harmonic transition-state theory on rev-vdW-DF2 gives decomposition of adsorbed CHCO to adsorbed CH and adsorbed CO on the Ru(10-15) surface (remark: this method missed its lab check on barriers) a log₁₀ of the forward rate constant kf (s⁻¹) at 200 °C of 7.5, a log₁₀ of the forward rate constant kf (s⁻¹) at 300 °C of 8.6, a log₁₀ of the forward rate constant kf (s⁻¹) at 400 °C of 9.4 and a log₁₀(k_−1/s⁻¹), reverse step, per site with θ = 1 for each reacting adsorbate, T = 300 °C of 1.2.